Simulation summary

HSE06 ΔSCF on r2SCAN+rVV10 geometries run on hydroxylated monoclinic HfO2(-111), with 2.3 terminal OH and 2.3 bridging OH per nm², Hf atom (in HfI3; bonded to 3 I, and to 3 O of the surface) of the adsorbed product of the step O-H* + HfI4 → O-HfI3* + HI, coverage 0.76 per nm² (remark: its lab check passed, but had no case like this; the product may have lower forms; less sure for a transition metal in a compound) finished: Hf 4f7/2 binding energy shift relative to the substrate peak = 0.38 eV